{"compound": "InP", "space_group": "P42/mnm", "method": "hybrid DFT (HSE06)", "calculated band gap [eV]": 1.51, "experiment": "InP (F-43m): band gap 1.3 eV (p-type)"}
{"compound": "Hf2TiNbN4", "space_group": "I-4m2", "system": "(100) surface, 4.4 Å film", "method": "hybrid DFT (HSE06)", "calculated band gap [eV]": 0.00}
{"compound": "YCo₂AlC", "space_group": "Cmcm", "method": "r²SCAN+rVV10", "calculated band gap [eV]": 0.00}
{"compound": "TiAgIn", "space_group": "C2/m", "system": "(001) slab, 9.6 Å film", "method": "hybrid DFT (HSE06)", "calculated band gap [eV]": 0.00}
{"compound": "ScPdAg", "space_group": "Cmcm", "method": "r²SCAN+SOC", "calculated band gap [eV]": 0.00}
{"compound": "BaPt2As", "space_group": "I-42d", "method": "hybrid DFT (HSE06)", "calculated band gap [eV]": 0.00}
{"compound": "Ag₂CdSnTe₂SSe", "space_group": "P1", "method": "hybrid DFT (HSE06)", "calculated band gap [eV]": 0.82}
{"compound": "UFeAs₂", "space_group": "P4/nmm", "method": "DFT (PBEsol)", "calculated band gap [eV]": 0.00}